Simulation summary

We ran GGA-PBE on Ni4P2SbAsS4 (P1) and found that its crystal density is 5.550 g/cc, its average nearest-neighbor distance ⟨dNN⟩ is 2.269 angstrom, its a is 5.703 angstrom, its cell parameter along the b axis is 5.704 angstrom, its c-axis length is 5.717 angstrom and its avg. distance from As to its 4 NNs is 2.395 angstrom.